First-principles data

Crystal  Symmetry  Case  Theory  Remark  Result  experiment
Ca2O4Zr  No. 139  -  hybrid DFT (HSE06)  -  V/N 14 Å³/atom  -
GeS3Zn  No. 148  -  DFT-PBEsol  doubtful: it relaxed to a cell whose proportions differ from the given one's by over 8%  electron band mass 0.12 m0  -
sulvanite-type Cu3NbTe4  -  -  PET-OMat-S (machine-learned potential)  -  V/N 27 Å³/atom  -
hcp Fe  -  ↑↑↓ spin order  MGGAC  -  magnetic moment 0.5 μ_B/atom  Fe (Im-3m): saturation moment per atom = 2.216 μB (extrapolated to 0 K)